Simulation summary

Calculations on ScCu2GaO4 [P2/m] with DFT (PBE) (remark: without LO-TO splitting) yield a highest optical phonon frequency at Γ of 664 cm-1.

Calculations on cubic ZrO₂ with rSCAN yield a calculated band gap of 3.91 eV. Experiment gives it a band gap of 5.8 eV (cubic fluorite, indirect).

With Stillinger-Weber (force field), we obtain for ordered CdSe₀.₇₅Te₀.₂₅ [Pmm2] a polycrystalline shear modulus in the Voigt-Reuss-Hill approximation of 27.43 GPa, a Young's modulus E in the Hill approximation of 69.60 GPa, a VRH Poisson's ratio of 0.269, a longitudinal acoustic velocity (polycrystalline average) of 3.869 km s⁻¹, a speed of sound (shear waves, polycrystal) of 2.175 km s⁻¹ and a Debye temperature from elastic constants of 234.1 K.

Calculations on a sheet of VFeCl6 with r2SCAN+rVV10 yield a highest spin magnetic moment among all atomic sites of 3.912 μ_B.